DFT results

[r2SCAN+SOC] tantalum titanium carbide TaTi4C5 (space group I4/m), F substitutional on C (next to 2 Ta and 4 Ti), 1 out of 15 (remark: doubtful: it includes the strain energy of another functional's geometry): ΔE_sub = -2.65 eV